| Formula | Method | Intrinsic activation energy of the surface step, from the adsorbed reactant [eV] |
|---|---|---|
| the reaction Al(N(CH3)2)2* → Al(N(CH3)2)* + N(CH3)2* on Al/Ni-terminated NiAl(110) | RPBE//rev-vdW-DF2 | 0.93 |